Relaxed structures from a DFT study of Pt on Si's site in SiC (P63mc); 4H polytype, on the Si site with 4 C at 1.89 to 1.90 Å

They can include metastable forms, forms that only their symmetry keeps from distorting, and reference structures, such as a clean host or a free molecule. Many lattices were held, and may come from another functional. Learned potentials proposed many of the starting structures, and made any amorphous part.

A supercell with the defect (80 C, 1 Pt and 79 Si atoms, charge +2), relaxed in r2SCAN:
160
Lattice="-6.1558 10.6622 0 7.6948 -2.6655 -10.0772 -12.3116 -5.3311 0" pbc="T T T"
C -6.155 -5.329 -8.189
C -3.076 -5.327 -8.19
C -7.688 -2.668 -8.189
C -4.614 -2.665 -8.189
C -1.538 -2.666 -8.191
C 1.537 -2.667 -8.189
C 4.605 -2.66 -8.195
C -6.145 0.006 -8.193
C -3.078 -0.001 -8.19
C -0.001 -0.011 -8.192
C 3.076 -0.013 -8.195
C -9.133 0.059 -8.236
C 1.539 2.546 -8.235
C -10.772 2.676 -8.19
C -7.686 2.672 -8.193
C -4.619 2.666 -8.189
C -1.545 2.663 -8.189
C -6.157 5.332 -8.191
C -3.089 5.337 -8.193
C -0.099 5.393 -8.235
Si -4.614 -6.203 -7.555
Si -6.142 -3.557 -7.554
Si -3.076 -3.552 -7.556
Si -0.003 -3.553 -7.557
Si -4.608 -0.893 -7.553
Si -1.548 -0.896 -7.555
Si 1.535 -0.896 -7.552
Si 4.625 -0.882 -7.55
Si -6.152 1.78 -7.552
Si -3.092 1.77 -7.555
Si -4.629 4.44 -7.555
Pt 1.536 4.442 -7.586
Si -7.694 4.455 -7.554
Si -3.087 7.111 -7.552
Si -7.644 -0.91 -7.538
Si -0.047 1.743 -7.536
Si 3.125 1.748 -7.536
Si -9.23 1.833 -7.538
Si -1.592 4.42 -7.538
Si -0.002 7.168 -7.536
C -7.695 -6.217 -5.662
C -9.23 -3.559 -5.658
C -6.156 -3.553 -5.662
C -3.08 -3.554 -5.664
C -7.687 -0.888 -5.658
C -4.616 -0.889 -5.663
C -1.542 -0.89 -5.664
C 1.537 -0.888 -5.662
C -12.316 1.786 -5.657
C -9.234 1.785 -5.659
C -6.157 1.778 -5.662
C -3.08 1.777 -5.663
C -0.007 1.771 -5.657
C -10.774 4.444 -5.663
C -7.697 4.446 -5.664
C -4.621 4.443 -5.664
C -1.548 4.442 -5.659
C -6.158 7.109 -5.664
C -3.08 7.109 -5.662
C -10.774 -0.89 -5.561
Si -6.154 -5.329 -5.034
Si -7.686 -2.669 -5.026
Si -4.615 -2.665 -5.038
Si -1.542 -2.668 -5.043
Si -9.19 0.026 -5.018
Si -6.143 0.005 -5.033
Si -3.078 -0.001 -5.039
Si -0.005 -0.012 -5.036
Si 3.078 -0.01 -5.033
Si 1.537 2.615 -5.018
Si -10.773 2.677 -5.026
Si -7.687 2.675 -5.035
Si -4.617 2.667 -5.039
Si -1.548 2.661 -5.028
Si -9.235 5.334 -5.039
Si -6.158 5.333 -5.043
Si -3.091 5.335 -5.036
Si -0.044 5.356 -5.019
Si -4.621 7.996 -5.042
Si -1.549 8.005 -5.033
C -4.619 -2.667 -3.151
C -3.078 0.001 -3.151
C -0.001 0.001 -3.151
C -7.696 2.665 -3.151
C -4.616 2.664 -3.151
C -9.237 5.33 -3.152
C -6.157 5.329 -3.153
C -3.077 5.33 -3.151
C -7.697 7.996 -3.153
C -4.616 7.997 -3.152
C -9.233 -5.33 -3.15
C -10.773 -2.666 -3.142
C -7.694 -2.666 -3.146
C -12.311 -0.001 -3.144
C -9.234 0 -3.142
C -6.155 0 -3.148
C -13.85 2.666 -3.148
C -10.773 2.666 -3.146
C -1.54 2.665 -3.147
C -12.312 5.331 -3.148
Si -10.773 -4.451 -2.516
Si -7.692 -4.444 -2.517
Si -12.316 -1.78 -2.514
Si -9.229 -1.78 -2.514
Si -6.154 -1.777 -2.518
Si -3.082 -1.776 -2.534
Si -13.857 0.892 -2.516
Si -10.772 0.893 -2.514
Si -7.686 0.891 -2.515
Si -4.616 0.888 -2.521
Si -1.54 0.887 -2.519
Si -6.155 3.55 -2.534
Si -15.388 3.557 -2.529
Si -12.311 3.557 -2.516
Si -9.233 3.556 -2.519
Si -3.079 3.553 -2.519
Si -10.773 6.219 -2.521
Si -7.7 6.217 -2.537
Si -4.615 6.217 -2.536
Si -6.157 8.888 -2.536
C -10.772 -4.442 -0.624
C -12.311 -1.777 -0.624
C -9.233 -1.777 -0.624
C -6.156 -1.776 -0.624
C -13.849 0.888 -0.623
C -10.772 0.888 -0.624
C -7.694 0.887 -0.622
C -4.618 0.888 -0.626
C -1.539 0.889 -0.624
C -6.156 3.541 -0.633
C -15.378 3.561 -0.63
C -12.31 3.555 -0.623
C -9.233 3.554 -0.624
C -3.077 3.554 -0.623
C -13.849 6.221 -0.624
C -10.772 6.219 -0.624
C -7.699 6.217 -0.634
C -4.612 6.216 -0.634
C -9.245 8.891 -0.632
C -6.155 8.89 -0.634
Si -6.156 5.323 -0.069
Si -7.7 8 -0.07
Si -4.612 7.999 -0.067
Si -10.771 -2.663 -0.001
Si -7.695 -2.665 -0.002
Si -12.308 -0.001 0
Si -9.234 -0.001 0
Si -6.156 -0.002 -0.001
Si -3.079 0.006 -0.009
Si 0 0.009 -0.006
Si -13.843 2.664 -0.005
Si -10.773 2.664 -0.001
Si -7.7 2.66 -0.005
Si -4.612 2.662 -0.009
Si -1.537 2.667 -0.002
Si -15.387 5.338 -0.005
Si -12.313 5.331 -0.001
Si -9.241 5.327 -0.006
Si -3.071 5.327 -0.006
Si -10.78 7.994 -0.006

A supercell with the defect (80 C, 1 Pt and 80 Si atoms), relaxed in r2SCAN:
161
Lattice="-6.1558 10.6622 0 7.6948 -2.6655 -10.0772 -12.3116 -5.3311 0" pbc="T T T"
Si -3.075 -5.338 -10.07
Si 7.686 -2.666 -10.073
Si -9.231 0.001 -10.076
Si -6.157 0.004 -10.071
Si 0.017 -0.003 -10.064
Si 6.155 -0.008 -10.074
Si -4.611 2.67 -10.075
Si -1.529 2.668 -10.066
Si 4.615 2.664 -10.075
C -6.16 -5.332 -8.185
C -3.073 -5.33 -8.184
C -7.698 -2.669 -8.188
C -4.621 -2.668 -8.193
C -1.544 -2.664 -8.2
C 1.527 -2.663 -8.196
C 4.564 -2.645 -8.244
C -9.225 -0.001 -8.191
C -6.154 0.004 -8.183
C -3.08 -0.01 -8.195
C 0.004 -0.009 -8.184
C 3.077 -0.005 -8.189
C -1.541 2.649 -8.187
C 1.539 2.635 -8.213
C -10.799 2.671 -8.187
C -7.662 2.687 -8.219
C -4.608 2.668 -8.189
C -6.15 5.339 -8.192
C -3.081 5.333 -8.188
C -0.016 5.28 -8.235
Si -4.618 -6.216 -7.568
Si -6.161 -3.556 -7.561
Si -3.078 -3.546 -7.565
Si -0.006 -3.546 -7.562
Si -7.693 -0.891 -7.568
Si -4.618 -0.893 -7.561
Si -1.539 -0.892 -7.561
Si 1.539 -0.893 -7.555
Si 4.611 -0.896 -7.563
Si -9.191 1.81 -7.596
Si -6.143 1.785 -7.556
Si -3.078 1.762 -7.561
Si 0 1.764 -7.557
Si 3.075 1.767 -7.56
Si -4.617 4.445 -7.558
Si -1.556 4.419 -7.563
Si 1.533 4.398 -7.592
Si -7.682 4.453 -7.559
Si -3.098 7.112 -7.553
Si -0.124 7.059 -7.618
C -0.532 6.847 -5.821
C -7.695 -6.223 -5.664
C -9.232 -3.574 -5.662
C -6.164 -3.549 -5.666
C -3.067 -3.501 -5.67
C -10.797 -1.043 -5.702
C -7.654 -0.913 -5.675
C -4.62 -0.9 -5.667
C -1.538 -0.887 -5.667
C 1.537 -0.89 -5.661
Pt -10.872 1.178 -5.728
C -3.09 1.726 -5.668
C -0.009 1.739 -5.662
C -6.1 1.787 -5.66
C -8.978 1.874 -5.687
C -1.663 4.3 -5.674
C -4.635 4.439 -5.666
C -7.665 4.484 -5.66
C -10.742 4.61 -5.674
C -6.18 7.124 -5.666
C -3.173 7.116 -5.657
Si -6.175 -5.306 -5.035
Si -7.695 -2.684 -5.043
Si -4.626 -2.662 -5.041
Si -1.537 -2.643 -5.039
Si -9.145 -0.121 -4.974
Si -6.135 0.009 -5.043
Si -3.085 -0.025 -5.042
Si -0.001 -0.016 -5.038
Si 3.08 -0.01 -5.039
Si -1.568 2.579 -5.036
Si 1.527 2.605 -5.028
Si -7.575 2.721 -5
Si -4.585 2.663 -5.042
Si -0.234 5.171 -4.988
Si -3.116 5.328 -5.046
Si -9.177 5.423 -5.041
Si -6.142 5.357 -5.04
Si -4.659 8.005 -5.034
Si -1.633 7.997 -5.029
Si -10.427 3.058 -4.842
C -7.695 -2.666 -3.154
C -4.619 -2.667 -3.155
C -6.153 0.001 -3.158
C -3.08 -0.009 -3.154
C -4.6 2.668 -3.155
C -6.143 5.337 -3.151
C -3.081 5.33 -3.152
C -7.691 8.002 -3.15
C -9.231 -5.333 -3.148
C -10.774 -2.679 -3.14
C -12.345 -0.027 -3.127
C -9.216 -0.015 -3.122
C 0.001 -0.006 -3.148
C -1.54 2.645 -3.147
C -13.85 2.668 -3.14
C -10.726 2.737 -3.052
C -7.66 2.682 -3.12
C -12.31 5.339 -3.15
C -9.216 5.349 -3.149
C -4.621 8.001 -3.143
Si -10.777 0.892 -2.552
Si -10.773 -4.452 -2.512
Si -7.693 -4.44 -2.52
Si -12.316 -1.801 -2.502
Si -9.234 -1.796 -2.503
Si -6.155 -1.776 -2.522
Si -3.08 -1.781 -2.523
Si -13.864 0.891 -2.507
Si -7.677 0.896 -2.509
Si -4.614 0.89 -2.529
Si -1.54 0.876 -2.516
Si -15.39 3.555 -2.512
Si -12.318 3.574 -2.504
Si -9.176 3.59 -2.452
Si -6.124 3.562 -2.506
Si -3.069 3.551 -2.518
Si -10.767 6.225 -2.516
Si -7.677 6.228 -2.52
Si -4.612 6.225 -2.516
Si -6.154 8.887 -2.509
C -10.772 -4.447 -0.62
C -12.31 -1.788 -0.613
C -9.233 -1.783 -0.617
C -6.154 -1.775 -0.629
C -13.854 0.891 -0.615
C -10.777 0.888 -0.646
C -7.694 0.891 -0.623
C -4.627 0.893 -0.645
C -1.545 0.884 -0.628
C -15.387 3.558 -0.621
C -12.313 3.558 -0.615
C -9.21 3.56 -0.587
C -6.141 3.55 -0.623
C -3.072 3.553 -0.623
C -13.839 6.226 -0.633
C -10.765 6.218 -0.623
C -7.688 6.208 -0.638
C -4.613 6.22 -0.624
C -9.237 8.882 -0.635
C -6.158 8.883 -0.619
Si -7.689 -2.663 0
Si -12.313 -0.003 -0.006
Si -9.237 0.001 -0.009
Si -6.157 0.001 -0.003
Si -3.097 0.005 -0.028
Si -10.769 2.663 -0.004
Si -4.611 2.662 0
Si -15.376 5.339 -0.014
Si -6.15 5.322 -0.01
Si -10.771 7.998 0
Si -7.699 7.979 -0.02
